Computed values

HSE06 predicts that 4H-ZnS has a theoretical band-gap energy of 3.4 eV. Experimentally, it has a band gap of 3.85 eV (4H).

r2SCAN predicts that a (100)-oriented surface of NaCa₃Mn₆O₁₆ [Cm] has a surface formation energy of 1.0 J/m2.

r2SCAN predicts that Bi₃NiGe₂Sb₃O₁₈ [P321] has a bulk elastic modulus of 157 GPa.

r²SCAN+rVV10 gives a (10-10)-oriented surface of beta-CuCl (remark: a learned potential puts a cut that couldn't be used 0.13 J/m² lower) an electron affinity Eea calculated with a semilocal XC functional of 4.35 eV and a semilocal ionization energy of 5.36 eV.

r²SCANh predicts that Ti₂W₃N₅ [Cm] has an average volume per atom of 10 Å^3/atom.

r²SCAN+rVV10 predicts that 2H-MoS2 [P63/mmc] has a bulk elastic modulus of 55 GPa. In experiments on it, the bulk modulus is 53.4 GPa.

r2SCAN gives NaNpO₄ [Cmmm] an E_f of -2.5 eV per atom.

r2SCAN gives a (010)-oriented surface of Mg₁₆Zn₁₆OTe₃₁ [Cmm2] a surface formation energy of 0.3 J/m2.

HSE06 predicts that RbYTi2O6 [P4/mmm] has a theoretical band-gap energy of 4.3 eV.

r2SCAN predicts that Co4TlAs12 [Im-3] has an average volume per atom of 17 Å^3/atom.

r2SCAN gives a (100)-oriented surface of TaW₂Mo [C2/m] a surface formation energy of 3.6 J/m2.

r2SCAN gives Sc₂HfO₅ [Cmcm] an average volume per atom of 13 Å^3/atom.

PET-MAD, on structures that it relaxed and DFT didn't gives a (110)-oriented surface of Ti₅Re₃Ru [I4mm] (remark: on (110), C next to Re and Ti, H to Re, Ru and Ti) a machine-learned force field (MLFF) energy of side-by-side CH₄ dissociation products at MLFF-optimized geometries of -1.73 eV.

r²SCAN+rVV10 gives NaNb₆Ge₆Sb₆ [Amm2] a crystal density of 7.63 g/cc, a formation energy ΔEcp relative to the most competing phases of 44 meV atom⁻¹, a cohesive energy per atom of 4.74 eV per atom and a N(EF) of 0.35 per eV per atom.

HSE06+D3 gives NdTiO₂N [P2₁2₁2₁] (remark: 4f moments left out) a magnetic moment of 0.0 Bohr magnetons per atom.

r2SCAN gives a (001)-oriented surface of CsLuScThTe₂ [P4mm] (terminated at a different atomic plane) a surface formation energy of 0.5 J/m2.